Simulation summary

Na2Zn9Al8 [P63/mmc] / r²SCAN / net moment 0.0 μB per atom